Simulation summary

DFT-r2SCAN predicts that KCuS [P63/mmc, No. 194] has an ε_elec from r2SCAN of 5.53.
DFT-PBEsol gives marcasite-type CuSe2 an electron-phonon resistivity at 300 K of 26.0 micro-ohm cm.
B3LYP gives CsTlO2 [R-3m, No. 166] an enthalpy of formation of -0.87 eV/atom.
G0W0 from r2SCAN gives fluoborite (Mg3(BO3)F3) a min. Eg^dir (G0W0, r2SCAN start) of 9.64 eV and a ΔEg (direct minus fundamental, G0W0 from r²SCAN) of 0.00 eV.
r2SCAN+D4, averaged at 300 K predicts that alpha-GeTe [R3m, No. 160] has an average hole effective mass of 0.21 m_0. When it is measured, the hole mass is 0.3 m_e (2e+20 carriers per cm³, density-of-states).
the Bethe-Salpeter equation (on r2SCAN's bands) predicts that SnClF [Pnma, No. 62] has a BSE binding energy of the lowest singlet exciton of 0.459 eV, an energy of the first bright exciton relative to the lowest singlet exciton of 0.000 meV, an E(first non-dark singlet) − E(S1) of 0.000 meV, a total oscillator strength density of the lowest-lying bright exciton of 0.55 per nm³, a lowest bright exciton oscillator strength for optimally polarised light of 1.7 per nm³ and an exciton singlet–triplet splitting of 608.7 meV.
DFT-r2SCAN gives tetragonal SrSnO3 [I4/mcm] a density of 6.38 g/cm³, an E_hull (compound itself excluded from the hull) of 7 meV/atom and an atomization energy per atom of 5.19 eV/atom. In experiments on SrSnO3 (perovskite, Pnma), the density is 6.434 g/cm³ (from unit-cell volume).
DFT-r2SCAN predicts that Y2SnSbTe2 [P-4m2, No. 115] has a calculated bandgap of 0.00 eV.